DFT results

Within r2SCAN+rVV10, Ag2AuSiSe4 in I-42m, tetragonal is found to have a product of resistivity and electron mean free path along the least favourable axis of 43.2 ×10⁻¹⁶ Ω m².

Rb2B2S5 in Pnma, orthorhombic was studied in HSE06, where its calculated Eg equals 3.91 eV.

LiMgPS4 in I-4, tetragonal was studied in r2SCAN, where its average Li Bader charge equals 0.89 e, its average Mg Bader charge equals 1.68 e, its average P Bader charge equals 1.61 e and its average S Bader charge equals -1.05 e.

Ag2PbNpCl8 in P-1, triclinic was studied in r2SCAN+U, where its occupation n_4d per Ag atom equals 9.9, its DOS-weighted average of E − E_VBM over occupied Ag 4d states equals -1.86 eV, its occupation n_6s per Pb atom equals 2.0, its DOS-weighted average of E − E_VBM over occupied Pb 6s states equals -6.74 eV, its occupation n_6p per Pb atom equals 1.2 and its occupation n_6d per Np atom equals 2.1.

Within r2SCAN, Cu2PdIn in F-43m, cubic is found to have an unscreened Drude plasma frequency ħω_p of 8.68 eV, a lowest plasmon energy of 12.53 eV, a −ε1/ε2 at 633 nm of 2.4, a solar absorptance αs (opaque) of 21 %, a daylight transmission at 10 nm thickness of 53 % and an average interband dielectric loss factor ε″ over the 800–2500 nm band of 1.4.

Within r2SCAN, Sr2Ag7In12 in P-6 is found to have a D(EF) of 0.37 per eV per atom.

Within r2SCAN shifted to the HSE06 gap, Bi2CuSbO6 in P21/c, monoclinic is found to have a n (λ = 589 nm, E at 52° to c) of 2.41, a RI at 589 nm (along b) of 2.41 and a refractive index at 589 nm for light polarized at 16° to a of 2.54.

LaScAu4 in P4/mmm, tetragonal was studied in r2SCAN, where its Fermi-level DOS including spin-orbit effects equals 0.46 per eV per atom.